1. amorphous InGaZnO₄ cooled from the melt at 3 K/ps, O atom (bonded to 1 In and 2 Ga at 1.86 to 2.13 Å), pristine structure from quench run 7: HSE06 on r²SCAN geometries (remark: such values missed their lab check; a learned potential made the glass) ¹⁷O quadrupole coupling constant (C_Q) 6.17 MHz